DFT results

Formula, Space group, System, Functional, CBM depth below vacuum [eV]
cubic Cs2MnBr6, "Fm-3m, #225", "(111)-oriented surface, d_slab = 12.2 Å", HSE06, 5.40